crystal	symmetry	method	result
Ni3RuSi2	Pmc21, orthorhombic	r2SCAN	Bader partial charge averaged over Ni sites -0.27 e; Bader partial charge averaged over Ru sites -0.41 e; Bader partial charge averaged over Si sites 0.62 e
MgAu6Ga	P4/mmm, tetragonal	r2SCAN	Bader partial charge averaged over Mg sites 1.65 e; Bader partial charge averaged over Au sites -0.39 e; Bader partial charge averaged over Ga sites 0.67 e
K2NpBr6	P-31m, trigonal	r2SCAN+rVV10	Bader partial charge averaged over K sites 0.85 e; Bader partial charge averaged over Np sites 2.15 e; Bader partial charge averaged over Br sites -0.64 e
PaTcSiH2	Cmcm, orthorhombic	r2SCAN	Bader partial charge averaged over Pa sites 1.76 e; Bader partial charge averaged over Tc sites -0.08 e; Bader partial charge averaged over Si sites -0.63 e; Bader partial charge averaged over H sites -0.53 e